Q: What does scalar-relativistic MP2 give for an isolated pair of neutral F and Cr atoms (lowest electronic state found, relative to the separate atoms) (remark: not checked against measurements)?
A: The two-body interaction energy at 0.45 Å separation is 652.7 eV, the two-body interaction energy at 0.5 Å separation is 462.1 eV, the two-body interaction energy at 0.6 Å separation is 240.3 eV, the two-body interaction energy at 0.7 Å separation is 132.8 eV, the two-body interaction energy at 0.8 Å separation is 77.92 eV and the two-body interaction energy at 0.9 Å separation is 47.80 eV.